When the band of the Si-O stretch of OH bonded to Hf and Si (one mode per cell) at the reacting site before the step O-HfCl2(OH)* + H2O → O-HfCl(OH)2* + HCl (earlier: HfCl4 binds at O-H and loses Cl as HCl, then H2O replaces the grafted group's Cl with OH, releasing HCl) on (101) surface of α-cristobalite SiO2 with 4.9 Q³ silanols/nm² (cell area 1.6 nm²) is calculated with r2SCAN+rVV10 (remark: not checked against measurements), the infrared intensity I_⊥ (per cell, field perpendicular to the surface plane) is 48 km/mol.
We ran r2SCAN+rVV10 on the band of the C-C stretch of CH3 bonded to C (mixed with the rock of CH3 bonded to C; the higher in wavenumber of 2 such; one mode per cell) at the reacting site after the step O-AlMe(OiPr)* + H2O → O-Al(OH)(OiPr)* + CH4 (earlier: AlMe2(OiPr) monomer binds at O-H and loses Me as CH4) on amorphous InGaZnO4 with a surface OH density of 6.9 nm⁻² (cell area 1.2 nm²) (remark: not checked against measurements; one small patch, and a learned potential made the glass; the product may have lower forms) and found that its infrared intensity I_⊥ (per cell, field perpendicular to the surface plane) is 1.6 km/mol.
When the band of the bend of CH bonded to two C and Ru (mixed with the C-C stretch of CH bonded to two C and Ru; the 4th highest in wavenumber of 6 such; 2 modes per cell) at the reacting site after the step RuCp2 → Ru(C5H5)* + C5H5* on bare Mo(110) (1.1 nm² cell) is calculated with rev-vdW-DF2 (remark: not checked against measurements; the product may have lower forms), the infrared intensity I_⊥ (per cell, field perpendicular to the surface plane) is 0.0 km/mol.
When the band of the umbrella of CH3 bonded to In (2 modes per cell) at the reacting site after the step InMe3 → InMe2* + Me* on bare (0001)-oriented Ru (cell area 1.0 nm²) is calculated with rev-vdW-DF2 (remark: not checked against measurements; the product may have lower forms), the infrared intensity I_⊥ (per cell, field perpendicular to the surface plane) is 18 km/mol.
When the band of the bend of OH bonded to two Al (the 4th highest in wavenumber of 4 such; one mode per cell) at the reacting site after the step O-H* + Si(nPr)Cl3 → O-Si(nPr)Cl2* + HCl on hydroxylated α-Al2O3(0001) with a bridging OH density of 15.3 nm⁻² (cell area 1.4 nm²) is calculated with rev-vdW-DF2 (remark: not checked against measurements; the product may have lower forms; less sure, as it couples to atoms that were held), the infrared intensity I_⊥ (per cell, field perpendicular to the surface plane) is 28 km/mol.
We ran rev-vdW-DF2 on the band of the up-and-down vibration of H bonded to three Co (one mode per cell) at the reacting site after the step aniline → NHPh* + H* (aniline dissociates at a bond to H) on bare Co(0001) (0.8 nm² cell) (remark: not checked against measurements; the product may have lower forms) and found that its infrared intensity I_⊥ (per cell, field perpendicular to the surface plane) is 0.9 km/mol.
We ran rev-vdW-DF2 on the band of the Hf-O stretch of OH bonded to Hf (one mode per cell) at the reacting site before the step O-H* + TaCl5 → O-TaCl4* + HCl on OH-covered monoclinic HfO2(-111) (2.3 terminal OH nm⁻², 2.3 bridging OH nm⁻²) (cell area 1.3 nm²) (remark: not checked against measurements; less sure, as it couples to atoms that were held) and found that its infrared intensity I_⊥ (per cell, field perpendicular to the surface plane) is 26 km/mol.
When the band of the Si-Si stretch of SiH bonded to two Cl and Si (mixed with the motion of the slab's own bonds; symmetric Si-Cl stretch of Cl bonded to Si; one mode per cell) at the reacting site after the step SiHCl3(g) → SiHCl2* + Cl* (at the two atoms of one dimer (bare Si and bare Si)) on otherwise Cl-covered Si(001)-2×1 (2.4 nm² cell) is calculated with GGA-PBEsol (remark: not checked against measurements; the product may have lower forms; less sure, as it couples to atoms that were held; rough, from few k-points), the IR band intensity per simulation cell (sum over both field directions parallel to the surface) is 0.9 km/mol.
We ran rev-vdW-DF2 on the band of the rock of CH3 bonded to N (the highest in wavenumber of 3 such; one mode per cell) at the reacting site after the step Ge-H* + SiMe3(NMe2) → Ge-NMe2* + SiHMe3 on Ge(100)-(2×1) with the dangling bond of each dimer atom saturated by H (cell area 1.3 nm²) (remark: not checked against measurements; the product may have lower forms) and found that its infrared intensity I_⊥ (per cell, field perpendicular to the surface plane) is 0.9 km/mol.
We ran r2SCAN+rVV10 on the band of the umbrella of CH3 bonded to C (one mode per cell) at the reacting site after the step N-H* + Si(nPr)(OMe)3 → N-Si(nPr)(OMe)2* + MeOH on β-Si3N4(0001) with 6.0 NH2/nm² and 6.0 NH/nm² (cell area 1.5 nm²) (remark: not checked against measurements; the product may have lower forms) and found that its infrared intensity I_⊥ (per cell, field perpendicular to the surface plane) is 1.4 km/mol.
When the band of the skeletal bend at CH bonded to two C and Ru (mixed with the antisymmetric Ru-C stretch of CH bonded to two C and Ru; skeletal bend at C bonded to two C, Ir and Ru; the lower in wavenumber of 2 such; 4 modes per cell) at the reacting site after the step RuCp2 → C10H9Ru* + H* (RuCp2 dissociates at a C-H bond of a ring) on Ir(111), with a quarter layer of O in fcc hollows (2×2) (1.0 nm² cell) is calculated with rev-vdW-DF2 (remark: not checked against measurements; the product may have lower forms), the infrared intensity I_⊥ (per cell, field perpendicular to the surface plane) is 2.3 km/mol.
When the band of the O-H stretch of weakly hydrogen-bonded OH bonded to three La (the lower in wavenumber of 2 such; one mode per cell) at the reacting site after the step O-HfCl3* + H2O → O-HfCl2(OH)* + HCl (earlier: HfCl4 binds at O-H and loses Cl as HCl) on hydroxylated (0001) face of La2O3 in the hexagonal phase with an areal density of 10.0 OH per nm² (cell area 1.2 nm²) is calculated with GGA-PBEsol (remark: not checked against measurements; one of several forms of this termination; the product may have lower forms; rough, from few k-points), the IR band intensity per simulation cell (sum over both field directions parallel to the surface) is 390 km/mol.
When the band of the Rh-N stretch of NH2 bonded to N and Rh (mixed with the skeletal bend at NH bonded to N and two Rh; one mode per cell) at the reacting site after the step N2H4 → NHNH2* + H* (N2H4 dissociates at a bond to H) on bare (111)-oriented Rh (cell area 1.0 nm²) is calculated with GGA-PBEsol (remark: not checked against measurements; the product may have lower forms), the infrared intensity I_⊥ (per cell, field perpendicular to the surface plane) is 0.4 km/mol.
We ran GGA-PBEsol on the band of the Al-O stretch of OH bonded to Al and Mo (one mode per cell) at the reacting site after the step O-H* + MoO2Cl2 → O-MoO2Cl* + HCl on AlN(10-10), with one OH on each top Al and one H on each top N (0.9 nm² cell) (remark: not checked against measurements; the product may have lower forms; rough, from few k-points) and found that its IR band intensity per simulation cell (sum over both field directions parallel to the surface) is 50 km/mol.